{"formula": "Ta₂AlC", "sg": "P6₃/mmc, no. 194", "case": "Irᵢ migration", "xc": "r²SCAN", "magnetic moment of the iridium atom in the minimum-energy configuration [μB]": 0, "relaxation volume in the lowest-energy state [Å³]": 14.5, "nearest iridium-aluminum separation in the lowest-energy state [Å]": 2.28, "nearest iridium-tantalum separation in the lowest-energy state [Å]": 2.84}